Crystal & System & Functional & CN_eff(Zr) & Average length of bonds to Zr [Å] & CN_eff(O) & Average length of bonds to O [Å] \\
\hline
monoclinic (P21/c) ZrO2 & clamped to the polar phase's (111) plane at -3% biaxial strain, in its own lowest orientation & r²SCAN+rVV10 & 6.6 & 2.125 & 3.3 & 2.125 \\